Computed values

We ran PET-OMat-S (machine-learned potential) on Sn2Cu3Ni6Sb (10-10) in P-3m1, no. 164 (3.6-Å-thick slab) and found that its surface energy per unit area is 1.43 J/m^2. When the (110) surface of CrB-type YGe in Cmcm (3.9 Å film) is calculated with PET-OMat-S (machine-learned potential), the surface energy per unit area is 1.35 J/m^2. When CoPTe (001) in P2_1/c, no. 14 (11.5-Å-thick slab) is calculated with MACE-MPA-0 (machine-learned potential), the surface energy per unit area is 0.65 J/m^2. We ran r²SCAN+D3(BJ) on the (11-20) surface of InGa4NAs4 in R3m (7.8 Å film) and found that its surface energy per unit area is 0.81 J/m^2. We ran DFT-PBEsol on Ni2PtCo (100) in I-4m2, no. 119 (5.4-Å-thick slab) and found that its surface energy per unit area is 2.63 J/m^2. When VNb2HfC4 (100) in I4/mmm, no. 139 (11.1-Å-thick slab) is calculated with optPBE-vdW (remark: doubtful: it includes the strain energy of another functional's geometry), the surface energy per unit area is 1.61 J/m^2. We ran DFT-PBEsol on KRb2As (0001) in P6_3/mmc, no. 194 (10.7-Å-thick slab) and found that its surface energy per unit area is 0.17 J/m^2. When NiCo2Ti2Si4 (11-20) in P-3m1, no. 164 (3.8-Å-thick slab) is calculated with DFT-PBEsol, the surface energy per unit area is 1.95 J/m^2. We ran DFT-HSE06 on the (110) surface of Hf5In3 in P4/mmm (8.7 Å film) (remark: doubtful: it includes the strain energy of another functional's geometry) and found that its surface energy per unit area is 1.69 J/m^2. When the (100) surface of AgIn8 in I4/mmm (4.9 Å film) is calculated with SevenNet-0 (machine-learned potential), the surface energy per unit area is 0.30 J/m^2. When ZrHf4C2N3 (100) in C2/m, no. 12 (4.7-Å-thick slab) is calculated with HSE12 (remark: doubtful: it includes the strain energy of another functional's geometry), the surface energy per unit area is 3.16 J/m^2. When NiHf2Si2 (100) in P4/mbm, no. 127 (6.1-Å-thick slab) is calculated with mBEEF (remark: doubtful: it includes the strain energy of another functional's geometry), the surface energy per unit area is 2.10 J/m^2.